First-principles data

| formula | symmetry | system | functional | remark | electron affinity [eV] | experiment |
|---|---|---|---|---|---|---|
| WMoTe3Se | - | two-dimensional (2D) nanosheet | DFT-PBEsol | doubtful | 3.78 | - |
| Cd2Hg2SeTe3 | P3m1 | (11-20) facet, 11.3 Å film | DFT-PBEsol | - | 4.42 | - |
| baddeleyite titania | - | (001) facet, 9.9 Å film | LDA+U | doubtful: the cells may differ in a second way, such as a distortion that only some of them made, so their differences needn't come from the stated change | 4.61 | TiO2 (phase not stated): electron affinity = 4 eV |
| ZnGaPS | R3m | (11-20) facet, 7.6 Å film | DFT-r2SCAN | - | 3.66 | - |
| hafnia | Pca2_1 | (100) facet, 7.8 Å film | DFT-PBEsol | - | 3.10 | HfO2 (phase not stated): electron affinity = 2.7 eV |
| bismuth oxytelluride | I4/mmm | (101) facet, 7.6 Å film | DFT-PBEsol | - | 3.19 | - |
| stishovite (silicon dioxide) | - | (100) facet, 14.7 Å film | AM05 | - | 3.96 | SiO2 (amorphous): electron affinity = 0.9 eV (298 K) |
| zinc-blende SiGe | - | (110) facet, 5.9 Å film, hydrogen-capped | HSE06@PBE | - | 2.88 | - |
| Ga5P4As | Cm | (010) surface, 3.9 Å film | rev-vdW-DF2 | - | 3.74 | - |
| Li3PS2Se2 | Fmm2 | (110) surface, 5.8 Å film | DFT-PBE | - | 3.18 | - |
| CdMgSSe | R3m | (11-20) facet, 6.3 Å film | DFT-PBE | - | 3.82 | - |
| Si2GeSn | R3m | (11-20) facet, 8.2 Å film, hydrogen-capped | r2SCAN+rVV10 | - | 3.32 | - |
| InGaO3 | R-3 | (0001) facet, 19.1 Å film | DFT-PBE | - | 4.63 | - |
| Mo3S4Te2 | - | two-dimensional (2D) nanosheet | DFT-PBEsol | doubtful | 3.43 | - |
| SnSiO4 | Cmmm | (010) facet, 9.8 Å film | DFT-r2SCAN | - | 5.23 | - |
| Cd3SSeTe | Imm2 | (010) facet, 6.6 Å film | PW91 | - | 4.16 | - |